First-principles data

formula; symmetry; case; method; remark; result
IrCu2Al4; Cmmm; at 4.5 GPa; r²SCAN+SOC; -; DOS near EF (about ±0.2 eV) 0.222 states/eV per atom
GaPt6Ta; P4/mmm; -; optB88-vdW; -; DOS near EF (about ±0.2 eV) 0.198 states/eV per atom
AgTi4Hf2Sb; Pm; -; AM05; -; DOS near EF (about ±0.2 eV) 0.918 states/eV per atom
AlCdMg6; P4/mmm; on the lattice of Mg6InAl; mBEEF; -; DOS near EF (about ±0.2 eV) 0.384 states/eV per atom
Cu2ZrSb; P6_3/mmc; -; AM05; -; DOS near EF (about ±0.2 eV) 0.557 states/eV per atom
ZrNbSe4; P2/m; +1.5% uniaxial strain along [001]; GFN1-xTB (tight binding); doubtful: it relaxed to a cell whose proportions differ from the given one's by over 8%; "DOS near EF (about ±0.2 eV) 1.244 states/eV per atom; E_strained − E_unstrained 0.985 meV atom⁻¹; uniaxial stress (tension positive) 0.924 GPa"
Sc5PSe4; I4/m; at 4 GPa; PBEsol; -; DOS near EF (about ±0.2 eV) 0.485 states/eV per atom
Au2PSe; R-3m; -; vdW-DF3-opt2; -; "DOS near EF (about ±0.2 eV) 0.477 states/eV per atom; mean magnitude of the group velocity on the Fermi surface 7.977 10⁵ m/s"
CuAgNiCo; Pmm2; -; HSE06; -; "DOS near EF (about ±0.2 eV) 0.308 states/eV per atom; spin polarization near the Fermi level -33.99 %; largest local spin magnetic moment μ_spin 2.186 μB"
silicon monoselenide; C2/m; -; LDA; -; DOS near EF (about ±0.2 eV) 0.075 states/eV per atom
CaAs; Fm-3m; -; LDA; -; "DOS near EF (about ±0.2 eV) 1.403 states/eV per atom; mean magnitude of the group velocity on the Fermi surface 3.249 10⁵ m/s; energy relative to the P-62m phase 335.9 meV atom⁻¹"
Mo; Im-3m; -; AM05; -; "DOS near EF (about ±0.2 eV) 0.611 states/eV per atom; mean magnitude of the group velocity on the Fermi surface 8.065 10⁵ m/s"